DFT results

Sc2HfZrN4 (P2/m, No. 10) was studied in r2SCAN, where its mean Sc Bader volume equals 8.9 Å3, its mean Hf Bader volume equals 10.9 Å3, its mean Zr Bader volume equals 11.1 Å3 and its mean N Bader volume equals 13.2 Å3.
Within r2SCAN, YBSe3 (P2_1/c, No. 14) is found to have an energy spacing of the two uppermost valence bands of 0.04 eV.
LaMg2InSn (Cmcm, No. 63) was studied in r2SCAN, where its interband part of Im ε(ω) at a photon energy of 0.5 eV equals 37, its interband part of Im ε(ω) at a photon energy of 0.75 eV equals 45, its interband part of Im ε(ω) at a photon energy of 1 eV equals 57, its interband part of Im ε(ω) at a photon energy of 1.25 eV equals 53, its interband part of Im ε(ω) at a photon energy of 1.5 eV equals 35 and its interband part of Im ε(ω) at a photon energy of 2 eV equals 24.
Within r2SCAN, Hf3Ru4Al (Pmmm, No. 47) is found to have a V/N of 16.0 A^3/atom.
Within r2SCAN, EuSc3(BO3)4 (C2/c, No. 15) is found to have a width of the fully spin-polarized energy window below the VBM of 0.05 eV and an E_CBM(opposite spin) − E_CBM of 4.00 eV.
Within r2SCAN+rVV10 shifted to the HSE06 gap, C6H5BrN2O2 (Pna21) is found to have a long-wavelength limit of the optical refractive index n∞ of 1.96, a high-frequency relative permittivity of 3.84, a n at 589 nm of 2.13, an optical anisotropy Δn in the long-wavelength limit of 0.528, a birefringence (λ = 589 nm) of 0.711 and an Abbe number (νd) of 4.7.
Within r2SCAN, HfPdCuSi2 (I-4m2) (remark: metallic, and in good metals electrons carry most of the heat) is found to have an electronic part of the thermal conductivity at room temperature derived from the electrical resistivity via the W–F law of 45 W m⁻¹ K⁻¹, a bulk modulus divided by modulus of rigidity of 2.38, a longitudinal sound velocity of 5.42 km s⁻¹, a transverse sound velocity of 2.81 km s⁻¹, a mean sound velocity vm of 3.15 km s⁻¹, a Debye temperature θD of 382 K and a minimum lattice thermal conductivity of 1.0 W m⁻¹ K⁻¹.
GdCuPb (P6_3/mmc, No. 194) was studied in r2SCAN, where its distance between the nearest copper and lead atoms equals 2.65 Å and its distance between the nearest gadolinium and copper atoms equals 3.26 Å.
Within r2SCAN, ZrTi2V (P4/mmm, No. 123) is found to have a Zr-4d N(EF) per eV per Zr atom of 0.97, a Ti-3d N(EF) per eV per Ti atom of 1.08 and a V-3d N(EF) per eV per V atom of 0.44.
C20H20Cl4CuN14 (P-1, No. 2) was studied in r2SCAN+rVV10 shifted to the HSE06 gap, where its n (λ = 589 nm, E at 24° to c) equals 1.69, its real part of the refractive index at 589 nm with the electric field 47° off the a axis equals 1.83 and its real part of the refractive index at 589 nm with the electric field 23° off the b axis equals 1.85.
Ta3FeRu2 (Cmmm) was studied in r2SCAN, where its interband part of Im ε(ω) at a photon energy of 3 eV equals 22 and its interband part of Im ε(ω) at a photon energy of 5 eV equals 15.
Within r2SCAN, BaSrSn4 (F-43m, No. 216) is found to have a calculated bandgap of 0.00 eV.